Simulation summary

compound, case, method, remark, result
β-Si3N4, "substitutional manganese impurity at the silicon site, μ_tot(q = 0) = 3 μB, μ_tot(q = -1) = 4 μB", HSE06, "from an extrapolated curve; such barriers missed their lab check, and real ones can be far lower", classical capture barrier from the configuration-coordinate curves (hole capture at charge -1) 0.19 eV
m-HfO2, "substitutional lithium impurity at the hafnium site, μ_tot(q = -2) = 1 μB, μ_tot(q = -3) = 0 μB", DD-r²SCAN, "one charge is never the lowest (negative U); the host also self-traps holes; from an extrapolated curve; such barriers missed their lab check, and real ones can be far lower", classical capture barrier from the configuration-coordinate curves (hole capture at charge -3) 0.05 eV; Marcus capture barrier (hole capture at charge -3) 0.03 eV